Computed values

Calculations on the (010) surface of ScIn4N5 (Cm) (7.0 Å film) with optB88-vdW (remark: doubtful: it includes the strain energy of another functional's geometry) yield a surface energy of 1.61 J/m². Calculations on a (110)-oriented TiRuIrAl surface (F-43m) (10.7 Å slab) with HSE06 (remark: doubtful: it includes the strain energy of another functional's geometry) yield a surface energy of 3.09 J/m². With optB88-vdW, we obtain for a (100)-oriented SrHN surface (I4mm) (9.4 Å slab) a surface energy of 0.98 J/m². With HSE06, we obtain for the (10-10) surface of CoPt2 (P-62m) (12.6 Å film) (remark: doubtful: it includes the strain energy of another functional's geometry) a surface energy of 1.15 J/m². Calculations on a (111)-oriented L12 CrPt3 surface (Pm-3m) (4.5 Å slab) with r2SCAN (remark: doubtful) yield a surface energy of 1.85 J/m². With LDA, we obtain for the (110) facet of yttrium hexaboride (YB6) (Pm-3m) (5.8 Å slab) (remark: doubtful: it includes the strain energy of another functional's geometry) a surface energy of 3.16 J/m². With EAM (force field), we obtain for a (110)-oriented Co2PtNi2 surface (I4/mmm) (3.6 Å slab) a surface energy of 2.29 J/m². Calculations on a (001)-oriented LaBrI2 surface (P21/m) (7.5 Å slab) with HSEsol+SOC (remark: doubtful: it includes the strain energy of another functional's geometry) yield a surface energy of 0.06 J/m². Calculations on a (11-20)-oriented CdZn2Se2Te surface (P3m1) (6.3 Å slab) with PET-OMAD-S+D3(BJ) (machine-learned potential) yield a surface energy of 0.59 J/m². Calculations on a (101)-oriented Ti5CrRh4 surface (P4/mmm) (11.7 Å slab) with PET-OMat-S (machine-learned potential) yield a surface energy of 2.30 J/m². Calculations on a (11-20)-oriented CaTaN2 surface (R-3m) (9.4 Å slab) with rev-vdW-DF2 (remark: doubtful: it includes the strain energy of another functional's geometry) yield a surface energy of 2.13 J/m². Calculations on a (11-20)-oriented TiPdGe surface (P-6m2) (8.5 Å slab) with LDA (remark: doubtful: it includes the strain energy of another functional's geometry) yield a surface energy of 2.02 J/m².